DFT results

r2SCAN predicts that ScMnPt2 (I4/mmm) has a shear modulus of 42 GPa and a Young's modulus of 115 GPa. r²SCAN+rVV10 predicts that AgInPo4Zn2 (I-42m) has a shear modulus of 14 GPa and a Young's modulus of 37 GPa.